## Pd3Cu2Zn (No. 123)
r2SCAN meta-GGA results
C11: 205 GPa
C12: 154 GPa
C13: 152 GPa
C33: 209 GPa
C44: 98.6 GPa
C66: 100 GPa